Simulation summary

the reaction Al(N(CH3)2)(C2H5)* → Al(N(CH3)2)* + C2H5* on Al-terminated Al3Ta(110) | rev-vdW-DF2 (remark: the saddle has no imaginary mode on a rigid slab) | Al-C distance in the transition state (breaking bond) 2.72 Å | net Bader charge on the adsorbate in the transition state -0.48 e | zero-point correction to the forward barrier -0.05 eV